DFT results

[DFT-PBEsol] rhombohedral aluminum gallium arsenide (Al2GaAs3) in R3: c13 = 34.05 GPa, c33 = 149.5 GPa, c44 = 32.04 GPa, Poisson's ratio (Hill) = 0.266, empirically predicted hardness HV = 5.951 GPa, polycrystalline longitudinal sound velocity = 5.407 km s⁻¹
[DFT-HSE06] rhombohedral intermetallic LaPd2Al in R-3m: c13 = 61.72 GPa, c33 = 114.7 GPa, c44 = 24.77 GPa, Poisson's ratio (Hill) = 0.343, polycrystalline longitudinal sound velocity = 4.135 km s⁻¹, vt (polycrystal) = 2.020 km s⁻¹
[DFT (LDA)] PbFCl-type lanthanum fluoroselenide in P4/nmm: c13 = 77.28 GPa, c33 = 129.1 GPa, c44 = 50.37 GPa, Poisson's ratio (Hill) = 0.299, polycrystalline longitudinal sound velocity = 4.868 km s⁻¹, vt (polycrystal) = 2.608 km s⁻¹
[DFT-PBEsol] tetragonal titanium tantalum antimonide (Ti2TaSb) in P4/mmm: c13 = 88.78 GPa, c33 = 289.2 GPa, c44 = 86.57 GPa, Poisson's ratio (Hill) = 0.271, polycrystalline longitudinal sound velocity = 5.205 km s⁻¹, vt (polycrystal) = 2.916 km s⁻¹
[DFT-PBEsol] trigonal At3 Cs1 Rb2 in P-3m1: c13 = 8.32 GPa, c33 = 12.52 GPa, c44 = 8.04 GPa, Poisson's ratio (Hill) = 0.304, polycrystalline longitudinal sound velocity = 1.808 km s⁻¹, vt (polycrystal) = 0.958 km s⁻¹
[HISS] tetragonal Hg1 Na2 S4 Si1 in I-42m: c13 = 30.27 GPa, c33 = 69.04 GPa, c44 = 4.47 GPa, Poisson's ratio (Hill) = 0.388
[DFT-PBEsol] SnSi4C5 in I-4: c13 = 129.8 GPa, c33 = 350.5 GPa, c44 = 207.1 GPa, Poisson's ratio (Hill) = 0.188, empirically predicted hardness HV = 24.10 GPa, polycrystalline longitudinal sound velocity = 9.835 km s⁻¹
[DFT-PBEsol] Ga3Al3P4As2 in P3m1: c13 = 40.54 GPa, c33 = 160.6 GPa, c44 = 40.63 GPa, Poisson's ratio (Hill) = 0.258, empirically predicted hardness HV = 6.986 GPa, polycrystalline longitudinal sound velocity = 6.190 km s⁻¹
[HSE06+D3(BJ)] trigonal ordered Ga0.5Al0.5Te0.125Se0.875 in P3m1: c13 = 12.37 GPa, c33 = 46.43 GPa, c44 = 12.41 GPa, Poisson's ratio (Hill) = 0.242
[GAM] trigonal Ca1 I1 In1 O6 in P312: c13 = 43.17 GPa, c33 = 99.25 GPa, c44 = 33.86 GPa, Poisson's ratio (Hill) = 0.289, polycrystalline longitudinal sound velocity = 5.417 km s⁻¹, vt (polycrystal) = 2.953 km s⁻¹
[DFT-PBEsol] BeCdZn2S4 in R3m: c13 = 48.54 GPa, c33 = 156.0 GPa, c44 = 25.84 GPa, Poisson's ratio (Hill) = 0.321, polycrystalline longitudinal sound velocity = 5.307 km s⁻¹, vt (polycrystal) = 2.722 km s⁻¹
[DFT (LDA)] tetragonal Al2 As2 In1 P1 in I-4m2: c13 = 58.35 GPa, c33 = 105.1 GPa, c44 = 48.68 GPa, Poisson's ratio (Hill) = 0.286, empirically predicted hardness HV = 5.682 GPa, polycrystalline longitudinal sound velocity = 5.462 km s⁻¹
[DFT-HSE06] CoAlGe in P4/nmm: c13 = 79.14 GPa, c33 = 315.5 GPa, c44 = 67.08 GPa, largest single-site spin moment (m_max) = 0.914 μ_B, Poisson's ratio (Hill) = 0.246, polycrystalline longitudinal sound velocity = 6.151 km s⁻¹
[DFT-PBEsol] InAlO3 in R-3: c13 = 116.1 GPa, c33 = 316.3 GPa, c44 = 80.67 GPa, Poisson's ratio (Hill) = 0.302, polycrystalline longitudinal sound velocity = 7.297 km s⁻¹, vt (polycrystal) = 3.888 km s⁻¹
[DFT-PBEsol] NaBVO4 in I-4: c13 = 52.13 GPa, c33 = 107.8 GPa, c44 = 26.24 GPa, largest single-site spin moment (m_max) = 0.777 μ_B, Poisson's ratio (Hill) = 0.313, polycrystalline longitudinal sound velocity = 6.155 km s⁻¹
[DFT-HSE06] tetragonal intermetallic TaPd2 in I4/mmm: c13 = 154.2 GPa, c33 = 379.8 GPa, c44 = 90.31 GPa, Poisson's ratio (Hill) = 0.356
[DFT-PBEsol] tetragonal ordered Mg0.25Cd0.5Hg0.25S in I-42m: c13 = 53.73 GPa, c33 = 73.62 GPa, c44 = 25.64 GPa, Poisson's ratio (Hill) = 0.369, polycrystalline longitudinal sound velocity = 4.093 km s⁻¹, vt (polycrystal) = 1.865 km s⁻¹
[DFT-PBEsol] tetragonal ordered Cs0.5Rb0.5NaS in P4mm: c13 = 18.37 GPa, c33 = 34.80 GPa, c44 = 9.90 GPa, Poisson's ratio (Hill) = 0.287, polycrystalline longitudinal sound velocity = 3.500 km s⁻¹, vt (polycrystal) = 1.913 km s⁻¹
[DFT-PBEsol] In4GaAl3P8 in I-4m2: c13 = 58.95 GPa, c33 = 108.8 GPa, c44 = 50.30 GPa, Poisson's ratio (Hill) = 0.283, empirically predicted hardness HV = 5.820 GPa, polycrystalline longitudinal sound velocity = 5.706 km s⁻¹
[DFT-PBEsol] trigonal H1 K1 Na1 P1 in P3m1: c13 = 4.08 GPa, c33 = 29.31 GPa, c44 = 4.81 GPa, Poisson's ratio (Hill) = 0.281, polycrystalline longitudinal sound velocity = 4.225 km s⁻¹, vt (polycrystal) = 2.331 km s⁻¹
[DFT (LDA)] Cd2Zn2S3Se in R3m: c13 = 47.87 GPa, c33 = 124.5 GPa, c44 = 20.33 GPa, Poisson's ratio (Hill) = 0.346, polycrystalline longitudinal sound velocity = 4.532 km s⁻¹, vt (polycrystal) = 2.200 km s⁻¹
[DFT-PBEsol] SrSiN2 in I-42d: c13 = 106.3 GPa, c33 = 140.1 GPa, c44 = 92.09 GPa, Poisson's ratio (Hill) = 0.280, polycrystalline longitudinal sound velocity = 7.148 km s⁻¹, vt (polycrystal) = 3.954 km s⁻¹
[DFT-r2SCAN] rhombohedral Cd1 Ge1 In4 O8 in R3m: c13 = 88.05 GPa, c33 = 110.3 GPa, c44 = 17.75 GPa, Poisson's ratio (Hill) = 0.400, polycrystalline longitudinal sound velocity = 4.695 km s⁻¹, vt (polycrystal) = 1.918 km s⁻¹
[DFT-PBEsol] RbLi2AsBr6 in R-3: c13 = 5.87 GPa, c33 = 19.73 GPa, c44 = 4.42 GPa, Poisson's ratio (Hill) = 0.272, polycrystalline longitudinal sound velocity = 2.588 km s⁻¹, vt (polycrystal) = 1.449 km s⁻¹
[DFT-PBEsol] trigonal Cu3 Na1 S1 Se1 in P3m1: c13 = 16.08 GPa, c33 = 25.72 GPa, c44 = 13.23 GPa, Poisson's ratio (Hill) = 0.282, polycrystalline longitudinal sound velocity = 3.131 km s⁻¹, vt (polycrystal) = 1.724 km s⁻¹
[HSE06+D3(BJ)] trigonal Hf2 S1 Se5 Sn1 in P3m1: c13 = 12.65 GPa, c33 = 51.25 GPa, c44 = 14.55 GPa, Poisson's ratio (Hill) = 0.224
[DFT-PBEsol] tetragonal intermetallic AlSc2Hf in P4/mmm: c13 = 71.75 GPa, c33 = 102.5 GPa, c44 = 86.92 GPa, ħω_p (directional average) = 3.711 eV, Drude plasma frequency for light polarized in the basal plane = 3.971 eV, intraband plasma frequency ωp (E ∥ c) = 3.124 eV
[DFT (LDA)] NaK2Br3 in I4/mmm: c13 = 6.51 GPa, c33 = 57.06 GPa, c44 = 5.79 GPa, Poisson's ratio (Hill) = 0.298, polycrystalline longitudinal sound velocity = 3.472 km s⁻¹, vt (polycrystal) = 1.863 km s⁻¹
[DFT-PBEsol] rhombohedral cesium potassium zinc antimonide (Cs2K2ZnSb2) in R-3m: c13 = 4.08 GPa, c33 = 31.93 GPa, c44 = 3.92 GPa, Poisson's ratio (Hill) = 0.277, polycrystalline longitudinal sound velocity = 2.421 km s⁻¹, vt (polycrystal) = 1.345 km s⁻¹
[DFT-PBEsol] rhombohedral Ca1 La1 Se1 Te1 in R3m: c13 = 44.24 GPa, c33 = 79.44 GPa, c44 = 46.28 GPa, ħω_p (directional average) = 3.523 eV, Drude plasma frequency for light polarized in the basal plane = 3.686 eV, intraband plasma frequency ωp (E ∥ c) = 3.171 eV
[DFT-PBEsol] tetragonal intermetallic V2PtGa in P4/mmm: c13 = 176.2 GPa, c33 = 291.3 GPa, c44 = 102.4 GPa, ħω_p (directional average) = 5.173 eV, Drude plasma frequency for light polarized in the basal plane = 5.655 eV, intraband plasma frequency ωp (E ∥ c) = 4.038 eV
[DFT-HSE06] tetragonal intermetallic V2In in I4/mmm: c13 = 92.33 GPa, c33 = 218.0 GPa, c44 = 115.1 GPa, Poisson's ratio (Hill) = 0.234, polycrystalline longitudinal sound velocity = 6.045 km s⁻¹, vt (polycrystal) = 3.564 km s⁻¹